Relaxed structures from a DFT study of interstitial H near the interface of Al2O3 on Al0.25Ga0.75N(0001)

They can include metastable forms and reference structures, such as a clean host or a free molecule. Learned potentials proposed many of the starting structures, and made any amorphous part.

A periodic cell (Al71Ga56H5N75O79, charge -1), relaxed in r2SCAN:
286
Lattice="11.4785 0 0 -0.4415 11.47 0 -0.3357 -0.4538 23.5157" pbc="T T T"
N 3.479 0.894 0.02
N 5.599 3.182 0.03
N 11.039 4.829 0.043
N 8.684 2.32 0.087
N 2.548 3.999 0.126
N 0.791 10.099 0.069
N 0.315 1.72 0.241
N 4.693 6.293 0.199
N 6.913 8.609 0.187
N 6.513 0.155 0.325
N 1.738 7.107 0.286
N 10.03 7.809 0.346
N 3.941 9.334 0.259
N 9.112 10.902 0.338
Al 5.173 1.472 0.726
Ga 2.148 2.188 0.728
Ga 7.423 3.739 0.699
Ga 10.365 3.111 0.799
Ga 4.34 4.456 0.763
Ga 1.24 5.268 0.79
Ga 9.545 5.872 0.833
Ga 6.523 6.776 0.763
Al 3.48 7.579 0.848
Ga 2.554 10.63 0.762
Ga 10.945 11.367 0.812
Al 8.271 0.7 0.87
Ga 0.331 8.349 0.858
Ga 8.674 9.069 0.905
Al 5.657 9.839 0.866
H 9.171 4.242 1.409
N 5.162 1.391 2.677
N 2.156 2.166 2.71
N 7.351 3.717 2.729
N 4.303 4.491 2.73
N 6.519 6.798 2.73
N 3.394 7.56 2.739
N 2.549 10.669 2.727
N 8.234 0.688 2.759
N 10.542 2.939 2.776
N 1.232 5.306 2.758
N 9.617 6.06 2.822
N 0.395 8.313 2.804
N 8.717 9.101 2.827
N 5.655 9.893 2.755
N 10.948 11.365 2.762
Al 6.499 0.188 3.338
Al 3.441 0.932 3.336
Ga 5.614 3.19 3.334
Ga 2.535 3.978 3.338
Ga 4.752 6.28 3.346
Ga 3.864 9.364 3.348
Ga 0.375 1.685 3.372
Ga 8.732 2.487 3.353
Ga 10.934 4.747 3.382
Ga 7.836 5.498 3.354
Al 1.675 7.043 3.373
Ga 10.068 7.827 3.397
Ga 6.949 8.576 3.402
Ga 0.806 10.114 3.397
Ga 9.157 10.901 3.389
N 6.517 0.179 5.245
N 3.404 0.894 5.26
N 0.319 1.713 5.34
N 8.777 2.476 5.327
N 5.631 3.211 5.3
N 2.538 3.976 5.301
N 7.805 5.546 5.322
N 4.792 6.314 5.313
N 1.662 7.035 5.279
N 3.836 9.387 5.305
N 10.926 4.708 5.357
N 10.035 7.852 5.357
N 6.986 8.562 5.362
N 0.826 10.126 5.351
N 9.168 10.843 5.352
Ga 8.282 0.684 5.925
Ga 5.171 1.427 5.906
Ga 2.099 2.191 5.948
Al 10.504 2.956 5.944
Ga 7.409 3.734 5.913
Ga 4.312 4.508 5.891
Ga 1.218 5.254 5.949
Ga 9.603 6.031 5.913
Al 6.528 6.806 5.909
Ga 3.427 7.58 5.912
Ga 0.347 8.328 5.94
Al 8.731 9.091 5.934
Ga 5.631 9.868 5.911
Al 2.549 10.632 5.926
Ga 11.387 -0.086 5.965
N 4.268 4.498 7.837
N 6.532 6.809 7.801
N 8.75 9.101 7.834
N 2.567 10.607 7.83
N -0.059 -0.054 7.929
N 8.284 0.706 7.891
N 5.159 1.444 7.861
N 2.061 2.228 7.933
N 10.498 2.903 7.865
N 7.437 3.7 7.876
N 1.252 5.226 7.934
N 9.616 6.014 7.866
N 3.432 7.624 7.87
N 0.35 8.316 7.894
N 5.584 9.876 7.865
Ga 5.628 3.237 8.437
Ga 4.758 6.3 8.413
Ga 6.96 8.619 8.44
Ga 6.502 0.192 8.502
Ga 3.396 0.922 8.513
Al 0.331 1.689 8.54
Al 8.748 2.449 8.461
Al 2.573 3.97 8.48
Ga 10.905 4.72 8.5
Ga 7.84 5.524 8.464
Ga 1.68 7.053 8.506
Ga 10.056 7.793 8.503
Al 3.856 9.378 8.47
Ga 0.808 10.095 8.537
Ga 9.192 10.886 8.502
N 8.777 2.466 10.35
N 4.768 6.28 10.335
N 5.603 3.271 10.377
N 2.655 3.981 10.392
N 7.812 5.537 10.418
N 6.937 8.698 10.378
N 3.856 9.415 10.369
N 6.46 0.205 10.467
N 3.368 0.889 10.486
N 0.304 1.682 10.495
N 10.876 4.697 10.478
N 1.695 7.031 10.484
N 10.061 7.759 10.455
N 0.851 10.046 10.505
N 9.213 10.884 10.451
Ga 7.405 3.715 10.915
Ga 1.235 5.201 10.885
Ga 5.124 1.515 11.03
Al 10.459 2.93 11.043
Al 4.384 4.564 10.984
Ga 6.504 6.865 10.958
Ga 3.496 7.599 10.974
Ga 8.747 9.107 11
Al 5.595 9.908 10.991
Ga 8.279 0.685 11.065
Ga 2.085 2.23 11.065
Ga 0.339 8.257 11.143
Al 2.553 10.598 11.112
Ga -0.061 -0.183 11.183
Ga 9.54 6.009 11.172
H 8.306 0.69 12.599
O 4.747 4.767 12.745
O 1.17 4.992 12.715
O 6.601 7.339 12.726
O 5.34 9.907 12.732
O 7.338 3.365 12.75
O 3.878 7.48 12.777
O 9.068 8.957 12.823
O 4.735 2.027 12.851
O 10.408 2.974 12.87
O 2.592 10.778 12.908
O 1.873 2.427 12.986
O 9.006 6.102 13.006
O 0.236 7.874 13.046
O -0.246 10.724 12.988
Al 5.693 3.39 13.627
Al 8.16 7.64 13.557
Al 8.762 2.848 13.746
Al 0.515 3.57 13.666
Al 5.326 8.291 13.698
Al 3.994 6.032 13.8
Al 0.839 6.372 13.781
Al 4.169 10.736 13.834
Al 10.575 9.187 13.949
Al 3.318 2.176 13.99
Al 1.143 11.156 14.181
O 8.689 1.277 14.618
O -0.361 5.338 14.583
O 2.409 6.174 14.645
O 5.55 0.402 14.815
O 4.148 3.551 14.839
Al 9.337 5.697 14.797
O 6.969 8.56 14.753
O 5.106 6.773 14.917
O 4.247 9.306 14.867
O 3.102 0.691 14.989
O 0.442 0.805 15.047
O 9.61 7.598 14.98
O 6.686 2.913 15.087
O 9.027 3.946 15.052
O 0.753 9.651 15.116
O 9.476 10.192 15.115
Al 10.17 0.445 15.25
Al 7.048 1.086 15.439
O 0.876 3.354 15.394
O 7.524 5.848 15.515
Al 8.005 9.543 15.847
Al 6.514 7.232 16.013
Al 7.496 4.138 16.187
Al -0.108 4.743 16.324
Al 4.515 0.759 16.356
Al 2.36 6.361 16.415
O 7.265 11.009 16.41
Al 0.558 1.929 16.546
Al 4.357 3.872 16.588
Al 4.034 9.037 16.56
O 2.519 8.109 16.723
O 10.312 1.285 16.768
O 9.751 5.688 16.801
Al 0.993 9.119 16.77
O 0.738 6.158 16.851
Al 9.658 7.471 16.906
O 6.154 1.344 17.038
O 7.991 8.16 16.971
O 3.815 2.272 17.117
O 5.935 4.428 17.236
O 5.315 7.953 17.218
O 3.271 5.126 17.273
O 10.808 8.787 17.287
O 3.958 10.668 17.294
O -0.204 3.411 17.535
O 8.493 3.703 17.662
Al 7.161 0.293 17.938
Al 9.615 2.386 17.944
O 1.51 1.316 17.975
O 1.572 9.812 18.353
O 8.492 1.109 18.64
Al 9.079 5.25 18.554
Al 3.276 2.243 18.806
O 9.731 7.121 18.838
Al 5.064 7.59 18.943
Al 10.274 9.209 18.968
Al 1.523 -0.081 19.096
Al 5.883 4.553 19.077
O 5.898 10.713 19.093
O 2.105 3.6 19.164
Al 2.922 5.223 19.238
O 8.675 10.016 19.18
Al 4.082 10.578 19.223
O -0.632 10.922 19.167
Al 0.285 3.365 19.322
O 4.637 5.93 19.288
O 1.686 6.57 19.341
O 3.738 8.74 19.253
O 3.395 0.531 19.458
O 10.564 2.061 19.464
O 4.77 3.193 19.506
O 10.649 4.847 19.475
Al 1.942 8.373 19.525
Al 9.85 0.39 19.554
O 7.531 5.138 19.56
Al -0.183 6.583 19.686
Al 7.109 9.61 19.727
O 6.489 8.021 19.801
O 0.119 8.435 19.938
O 1.579 -0.346 21.012
O 6.705 1.995 21.154
O 0.561 3.519 21.181
O 3.032 5.037 21.163
O 3.972 10.532 21.191
O 9.295 0.51 21.266
O 2.042 8.589 21.344
O 3.397 2.204 21.417
Al 5.226 2.846 21.424
O 5.772 4.676 21.359
O 10.818 6.3 21.433
O 8.93 3.769 21.465
Al 7.581 5.061 21.514
O 7.233 9.683 21.493
Al 3.169 0.381 21.562
O 8.023 6.865 21.575
O 4.815 7.559 21.592
O 10.019 9.19 21.619
Al 0.463 9.52 21.637
Al 8.316 2.023 21.745
Al 10.607 4.466 21.694
Al 2.235 3.554 21.766
Al 4.458 5.809 21.849
Al 6.624 7.997 21.76
Al 3.663 8.922 21.912
Al 9.628 7.445 22.04
Al 8.748 10.394 22.036
H -0.048 1.264 22.734
H 6.215 -0.314 22.815
H 1.359 6.67 22.781
N 7.438 5.09 23.503

A periodic cell (Al71Ga56H5N75O79, charge -1), relaxed in r2SCAN:
286
Lattice="11.4785 0 0 -0.4415 11.47 0 -0.3357 -0.4538 23.5157" pbc="T T T"
N 3.482 0.902 0.019
N 5.578 3.207 0.033
H 7.521 5.786 0.042
N 8.77 2.311 0.131
N 2.56 4 0.132
N 11.024 4.75 0.12
N 0.781 10.099 0.062
N 0.367 1.669 0.204
N 4.572 6.345 0.229
N 6.846 8.716 0.2
N 6.509 0.221 0.328
N 1.666 7.104 0.293
N 10.004 7.828 0.319
N 3.905 9.361 0.274
N 9.112 10.883 0.339
Ga 7.389 3.63 0.645
Al 5.153 1.5 0.732
Ga 2.178 2.193 0.729
Ga 10.484 2.984 0.749
Ga 4.343 4.515 0.793
Ga 1.254 5.254 0.816
Ga 9.628 5.96 0.785
Ga 2.532 10.65 0.768
Ga 10.937 11.337 0.812
Al 8.284 0.683 0.881
Al 3.4 7.617 0.865
Ga 0.299 8.37 0.858
Ga 8.607 9.059 0.912
Al 5.611 9.912 0.879
Ga 6.405 6.899 0.955
N 5.139 1.436 2.68
N 2.127 2.19 2.709
N 10.495 2.98 2.707
N 7.38 3.752 2.655
N 9.577 6.022 2.744
N 2.513 10.7 2.735
N 8.216 0.699 2.766
N 4.285 4.528 2.756
N 1.214 5.322 2.773
N 3.324 7.603 2.757
N 0.339 8.33 2.803
N 8.678 9.109 2.836
N 5.608 9.955 2.769
N 10.921 11.389 2.759
N 6.392 6.917 2.933
Al 6.47 0.231 3.35
Al 3.416 0.959 3.344
Ga 8.71 2.5 3.348
Ga 5.62 3.236 3.317
Ga 7.755 5.568 3.292
Ga 0.342 1.713 3.357
Ga 2.522 3.994 3.354
Ga 10.916 4.76 3.378
Ga 4.655 6.326 3.42
Al 1.626 7.071 3.388
Ga 10.016 7.819 3.382
Ga 3.83 9.395 3.365
Ga 0.775 10.133 3.405
Ga 9.137 10.906 3.397
Ga 6.899 8.669 3.474
N 6.495 0.21 5.254
N 3.381 0.917 5.265
N 0.289 1.738 5.32
N 8.76 2.496 5.315
N 5.622 3.241 5.283
N 2.514 3.991 5.312
N 10.899 4.722 5.344
N 7.778 5.568 5.289
N 1.625 7.056 5.289
N 9.998 7.856 5.341
N 3.809 9.41 5.322
N 4.732 6.332 5.374
N 6.963 8.617 5.42
N 0.799 10.144 5.355
N 9.149 10.86 5.356
Ga 8.262 0.703 5.927
Ga 5.153 1.459 5.906
Ga 2.072 2.208 5.949
Al 10.48 2.974 5.946
Ga 7.395 3.764 5.905
Ga 4.288 4.519 5.908
Ga 9.567 6.039 5.909
Al 6.496 6.833 5.89
Ga 3.384 7.608 5.942
Ga 0.309 8.344 5.941
Ga 5.598 9.905 5.941
Al 2.523 10.653 5.934
Ga 11.364 -0.063 5.965
Ga 1.192 5.271 5.954
Al 8.712 9.112 5.951
N 4.252 4.503 7.849
N 6.515 6.822 7.794
N 8.742 9.115 7.847
N 2.547 10.623 7.836
N -0.076 -0.037 7.927
N 8.269 0.721 7.892
N 5.143 1.461 7.86
N 2.04 2.24 7.931
N 10.483 2.916 7.861
N 7.424 3.715 7.868
N 1.234 5.238 7.935
N 9.598 6.025 7.86
N 3.408 7.644 7.893
N 0.327 8.329 7.893
N 5.561 9.897 7.888
Ga 5.616 3.25 8.442
Ga 4.741 6.313 8.41
Ga 6.944 8.631 8.438
Ga 6.487 0.21 8.509
Ga 3.38 0.937 8.514
Al 0.315 1.701 8.543
Al 8.733 2.464 8.46
Al 2.556 3.98 8.482
Ga 10.888 4.733 8.5
Ga 7.82 5.539 8.462
Ga 1.658 7.066 8.514
Ga 10.04 7.803 8.509
Al 3.835 9.396 8.485
Ga 0.788 10.108 8.539
Ga 9.178 10.9 8.51
N 8.769 2.477 10.345
N 4.758 6.286 10.335
N 5.597 3.276 10.38
N 2.646 3.985 10.391
N 7.802 5.545 10.415
N 6.927 8.706 10.378
N 3.845 9.424 10.38
N 6.453 0.215 10.473
N 3.359 0.895 10.486
N 0.295 1.687 10.494
N 10.867 4.703 10.476
N 1.684 7.037 10.488
N 10.052 7.764 10.457
N 0.84 10.051 10.505
N 9.202 10.892 10.459
Ga 7.398 3.725 10.916
Ga 1.227 5.206 10.882
Ga 5.116 1.52 11.031
Al 10.452 2.936 11.04
Al 4.377 4.568 10.983
Ga 6.494 6.872 10.956
Ga 3.487 7.605 10.976
Ga 8.736 9.111 11.003
Al 5.587 9.916 10.995
Ga 8.27 0.698 11.065
Ga 2.078 2.235 11.063
Ga 0.33 8.262 11.147
Al 2.543 10.605 11.114
Ga -0.07 -0.18 11.189
Ga 9.532 6.012 11.169
H 8.305 0.722 12.599
O 7.338 3.362 12.748
O 4.747 4.758 12.745
O 1.177 4.984 12.709
O 6.601 7.338 12.726
O 5.34 9.911 12.737
O 3.882 7.481 12.778
O 9.067 8.949 12.824
O 4.74 2.008 12.855
O 10.413 2.966 12.864
O 2.59 10.773 12.909
O 1.88 2.418 12.981
O 9.008 6.096 13.003
O 0.238 7.864 13.048
O -0.246 10.706 12.988
Al 5.697 3.375 13.626
Al 8.161 7.63 13.556
Al 8.765 2.828 13.735
Al 0.522 3.56 13.659
Al 5.33 8.293 13.7
Al 4.003 6.031 13.794
Al 0.85 6.362 13.778
Al 4.167 10.74 13.845
Al 10.577 9.167 13.949
Al 3.321 2.159 13.989
Al 1.151 11.134 14.177
O 8.706 1.261 14.62
O -0.346 5.319 14.578
O 2.421 6.162 14.641
O 5.57 0.387 14.829
O 4.158 3.529 14.835
Al 9.352 5.683 14.787
O 6.978 8.551 14.756
O 5.114 6.766 14.916
O 4.252 9.302 14.871
O 3.125 0.671 14.989
O 0.457 0.792 15.031
O 9.037 3.934 15.032
O 9.625 7.585 14.974
O 6.701 2.89 15.08
O 0.767 9.636 15.119
O 9.49 10.173 15.117
Al 10.188 0.426 15.243
Al 7.069 1.069 15.449
O 0.904 3.336 15.381
O 7.538 5.834 15.512
Al 8.019 9.528 15.851
Al 6.526 7.217 16.01
Al 7.521 4.115 16.169
Al -0.077 4.719 16.315
Al 4.542 0.744 16.366
Al 2.381 6.345 16.412
O 7.289 10.995 16.421
Al 0.583 1.901 16.536
Al 4.368 3.856 16.575
Al 4.051 9.024 16.564
O 2.538 8.091 16.724
O 10.336 1.245 16.767
O 9.774 5.672 16.781
O 0.759 6.137 16.849
Al 1.013 9.101 16.772
Al 9.674 7.455 16.896
O 8.009 8.141 16.969
O 6.184 1.326 17.054
O 3.848 2.258 17.128
O 5.956 4.404 17.21
O 5.334 7.942 17.218
O 3.29 5.106 17.266
O 10.829 8.761 17.286
O 3.979 10.654 17.305
O -0.171 3.374 17.514
O 8.534 3.668 17.634
O 1.544 1.275 17.949
Al 9.654 2.352 17.945
Al 7.194 0.273 17.953
O 1.593 9.785 18.36
Al 9.137 5.214 18.509
O 8.522 1.094 18.663
Al 3.321 2.226 18.819
O 9.745 7.099 18.839
Al 5.084 7.571 18.943
Al 5.905 4.54 19.029
Al 10.288 9.166 18.969
Al 1.54 -0.102 19.088
O 5.926 10.688 19.104
O 2.144 3.575 19.167
Al 2.958 5.206 19.247
O 8.693 9.989 19.171
Al 4.108 10.557 19.231
O -0.607 10.874 19.175
Al 0.321 3.348 19.31
O 4.674 5.903 19.258
O 3.759 8.721 19.256
O 10.644 2.005 19.44
O 10.719 4.842 19.394
O 1.719 6.545 19.353
O 3.421 0.516 19.467
O 4.829 3.177 19.52
O 7.57 5.092 19.51
Al 1.964 8.35 19.53
Al 9.887 0.357 19.555
Al -0.159 6.547 19.682
Al 7.132 9.565 19.726
O 6.509 7.979 19.804
O 0.136 8.393 19.943
O 1.594 -0.355 21.013
O 6.749 2.012 21.229
O 0.602 3.522 21.189
O 9.089 3.616 21.248
O 3.099 5.013 21.161
O 3.988 10.52 21.2
O 9.331 0.472 21.274
O 2.051 8.582 21.348
O 3.429 2.197 21.415
Al 5.256 2.867 21.428
O 5.832 4.691 21.413
Al 7.69 4.936 21.367
O 10.786 6.227 21.434
O 7.261 9.637 21.488
Al 3.188 0.374 21.553
O 7.991 6.79 21.614
O 4.812 7.553 21.597
O 10.027 9.152 21.606
Al 0.471 9.505 21.627
Al 8.388 1.995 21.743
Al 10.633 4.398 21.737
Al 2.277 3.552 21.77
Al 6.612 7.961 21.798
Al 4.493 5.809 21.911
Al 3.67 8.914 21.928
Al 9.604 7.411 22.006
Al 8.761 10.354 22.037
H 0.024 1.189 22.697
H 6.205 -0.27 22.818
H 1.319 6.666 22.788
N 7.908 4.645 23.255

A periodic cell (Al71Ga56H5N75O79, net moment 1 μB), relaxed in r2SCAN:
286
Lattice="11.4785 0 0 -0.4415 11.47 0 -0.3357 -0.4538 23.5157" pbc="T T T"
N 3.494 0.887 0.021
N 5.577 3.18 0.043
N 2.527 3.998 0.13
N 10.948 4.798 0.121
N 7.836 5.502 0.074
N 0.798 10.086 0.067
N 8.724 2.401 0.154
N 4.706 6.293 0.211
N 6.914 8.596 0.191
N 6.536 0.166 0.32
N 0.378 1.659 0.251
N 1.733 7.08 0.282
N 10.036 7.844 0.331
N 3.944 9.331 0.261
N 9.113 10.922 0.335
Al 5.177 1.46 0.731
Ga 2.197 2.178 0.747
Ga 10.482 3 0.745
Ga 7.349 3.724 0.688
Ga 4.323 4.466 0.774
Ga 1.218 5.254 0.812
Ga 9.564 6 0.816
Ga 6.534 6.767 0.789
Ga 2.562 10.625 0.765
Ga 10.954 11.321 0.83
Al 8.283 0.723 0.884
Al 3.482 7.576 0.852
Ga 0.351 8.349 0.856
Ga 8.661 9.091 0.906
Al 5.661 9.84 0.866
N 5.169 1.393 2.677
N 2.155 2.17 2.718
N 10.514 2.968 2.706
N 7.395 3.727 2.691
N 4.312 4.491 2.733
N 6.517 6.8 2.744
N 3.392 7.56 2.739
N 2.547 10.67 2.728
N 8.237 0.684 2.764
N 1.236 5.303 2.764
N 9.608 6.013 2.77
N 0.389 8.305 2.798
N 8.719 9.09 2.822
N 5.656 9.894 2.753
N 10.943 11.365 2.768
Al 6.5 0.185 3.345
Al 3.443 0.931 3.346
Ga 5.636 3.194 3.324
Ga 0.363 1.697 3.359
Ga 8.733 2.476 3.356
Ga 2.546 3.978 3.353
Ga 10.946 4.744 3.383
Ga 7.827 5.502 3.362
Ga 4.747 6.284 3.358
Al 1.678 7.044 3.381
Ga 10.064 7.806 3.387
Ga 6.946 8.58 3.412
Ga 3.865 9.365 3.353
Ga 0.806 10.111 3.406
Ga 9.157 10.89 3.401
N 6.519 0.179 5.246
N 3.404 0.894 5.262
N 0.311 1.721 5.318
N 8.783 2.476 5.317
N 5.643 3.213 5.284
N 2.542 3.977 5.305
N 10.926 4.704 5.345
N 7.809 5.544 5.317
N 4.793 6.314 5.316
N 1.662 7.035 5.279
N 10.032 7.838 5.339
N 3.837 9.386 5.305
N 6.987 8.562 5.362
N 0.825 10.125 5.352
N 9.168 10.838 5.353
Ga 8.283 0.681 5.93
Ga 5.175 1.429 5.908
Ga 2.097 2.19 5.949
Ga 7.414 3.732 5.921
Ga 4.319 4.506 5.895
Ga 9.604 6.024 5.923
Al 6.528 6.805 5.913
Ga 3.427 7.58 5.92
Ga 0.345 8.325 5.943
Al 8.732 9.085 5.936
Ga 5.631 9.868 5.919
Al 2.55 10.631 5.932
Ga 11.387 -0.083 5.965
Al 10.503 2.957 5.952
Ga 1.22 5.254 5.955
N 4.271 4.495 7.836
N 6.534 6.807 7.801
N 8.753 9.097 7.832
N 2.568 10.607 7.832
N -0.058 -0.051 7.924
N 8.285 0.706 7.89
N 5.161 1.445 7.858
N 2.059 2.227 7.928
N 10.499 2.903 7.864
N 7.44 3.699 7.875
N 1.252 5.225 7.932
N 9.618 6.011 7.867
N 3.432 7.623 7.873
N 0.348 8.315 7.892
N 5.585 9.875 7.868
Ga 5.629 3.236 8.443
Ga 4.759 6.299 8.417
Ga 6.963 8.617 8.445
Ga 6.503 0.192 8.506
Ga 3.396 0.922 8.515
Al 0.331 1.688 8.546
Al 8.75 2.448 8.468
Al 2.573 3.969 8.482
Ga 10.907 4.719 8.509
Ga 7.841 5.523 8.471
Ga 1.679 7.053 8.511
Ga 10.058 7.792 8.511
Al 3.856 9.378 8.476
Ga 0.808 10.095 8.54
Ga 9.194 10.884 8.504
N 4.768 6.28 10.337
N 8.778 2.466 10.353
N 5.605 3.271 10.38
N 2.655 3.98 10.393
N 7.813 5.536 10.42
N 6.939 8.697 10.379
N 3.856 9.415 10.373
N 6.461 0.205 10.469
N 3.369 0.891 10.486
N 0.304 1.682 10.497
N 10.877 4.696 10.482
N 1.694 7.03 10.486
N 10.062 7.759 10.458
N 0.851 10.046 10.507
N 9.214 10.883 10.451
Ga 7.407 3.715 10.921
Ga 1.236 5.2 10.893
Ga 5.125 1.515 11.033
Al 10.459 2.93 11.05
Al 4.384 4.563 10.988
Ga 6.504 6.863 10.962
Ga 3.495 7.598 10.978
Ga 8.748 9.107 11.004
Al 5.597 9.907 10.993
Ga 8.28 0.683 11.07
Ga 2.085 2.23 11.068
Ga 0.34 8.258 11.148
Al 2.554 10.6 11.117
Ga -0.06 -0.183 11.188
Ga 9.541 6.009 11.177
H 8.31 0.687 12.604
O 4.744 4.767 12.748
O 1.167 4.992 12.724
O 6.6 7.337 12.729
O 5.342 9.902 12.734
O 7.34 3.368 12.755
O 3.873 7.477 12.782
O 9.067 8.96 12.827
O 4.736 2.028 12.852
O 10.409 2.976 12.876
O 2.594 10.787 12.914
O 1.871 2.425 12.989
O 9.006 6.106 13.01
O -0.245 10.727 12.993
O 0.235 7.878 13.051
Al 5.693 3.392 13.627
Al 8.158 7.644 13.559
Al 0.516 3.565 13.672
Al 5.324 8.286 13.699
Al 8.764 2.85 13.752
Al 3.988 6.03 13.805
Al 0.837 6.376 13.785
Al 4.173 10.73 13.833
Al 3.319 2.172 13.988
Al 10.574 9.192 13.951
Al 1.142 11.162 14.189
O 8.688 1.281 14.628
O -0.363 5.352 14.599
O 2.405 6.174 14.657
O 5.542 0.401 14.818
O 4.141 3.551 14.84
Al 9.335 5.702 14.798
O 6.965 8.559 14.756
O 5.102 6.769 14.922
O 4.244 9.302 14.868
O 3.092 0.701 15.003
O 9.604 7.601 14.987
O 0.436 0.807 15.056
O 6.684 2.914 15.088
O 9.03 3.949 15.06
O 0.753 9.657 15.125
O 9.474 10.193 15.122
Al 10.166 0.446 15.261
Al 7.041 1.088 15.439
O 0.866 3.357 15.405
O 7.525 5.85 15.521
Al 8 9.545 15.847
Al 6.511 7.232 16.013
Al 7.496 4.139 16.183
Al -0.115 4.744 16.332
Al 4.506 0.76 16.356
Al 2.353 6.36 16.425
O 7.261 11.011 16.413
Al 0.555 1.928 16.552
Al 4.344 3.873 16.582
Al 4.029 9.034 16.559
O 2.513 8.108 16.738
O 10.311 1.279 16.786
O 9.746 5.697 16.82
Al 0.992 9.125 16.778
O 0.737 6.146 16.883
Al 9.651 7.479 16.904
O 6.145 1.345 17.04
O 7.987 8.167 16.98
O 3.813 2.277 17.131
O 5.926 4.429 17.223
O 5.311 7.952 17.223
O 3.266 5.125 17.29
O 10.809 8.784 17.299
O 3.948 10.667 17.299
O -0.213 3.411 17.547
O 8.483 3.708 17.671
Al 7.155 0.295 17.936
Al 9.608 2.391 17.95
O 1.507 1.323 17.991
O 1.568 9.815 18.369
O 8.482 1.116 18.644
Al 9.069 5.258 18.556
Al 3.27 2.241 18.813
O 9.723 7.134 18.866
Al 5.062 7.586 18.943
Al 5.883 4.554 19.044
Al 10.266 9.2 18.976
Al 1.512 -0.079 19.105
O 5.893 10.715 19.096
O 2.104 3.598 19.196
Al 2.92 5.228 19.243
O 8.668 10.018 19.192
Al 4.076 10.575 19.218
O -0.641 10.919 19.186
Al 0.276 3.379 19.325
O 4.641 5.923 19.302
O 3.738 8.735 19.265
O 1.682 6.568 19.362
O 3.394 0.534 19.476
O 10.558 2.063 19.485
O 4.79 3.194 19.53
O 10.635 4.853 19.483
Al 1.941 8.371 19.529
Al 9.832 0.382 19.55
O 7.512 5.148 19.563
Al -0.187 6.579 19.695
Al 7.098 9.608 19.726
O 6.486 8.014 19.809
O 0.116 8.434 19.957
O 1.573 -0.336 21.027
O 6.722 2.013 21.224
O 0.561 3.579 21.202
O 3.038 5.045 21.176
O 3.976 10.534 21.196
O 9.239 0.495 21.263
O 3.401 2.21 21.433
Al 5.228 2.857 21.417
O 5.78 4.687 21.426
O 2.042 8.593 21.35
O 8.901 3.813 21.462
Al 7.568 5.068 21.508
O 10.807 6.291 21.459
O 7.218 9.674 21.499
Al 3.177 0.382 21.554
O 8.006 6.853 21.608
O 4.811 7.561 21.603
O 10.009 9.195 21.621
Al 0.464 9.519 21.63
Al 10.576 4.471 21.722
Al 8.347 2.054 21.77
H 10.54 2.188 21.808
Al 2.244 3.564 21.766
Al 6.61 7.996 21.759
Al 4.457 5.818 21.86
Al 3.662 8.927 21.911
Al 9.619 7.459 22.02
Al 8.731 10.384 22.033
H 0.055 1.16 22.744
H 6.229 -0.306 22.81
H 1.361 6.647 22.777
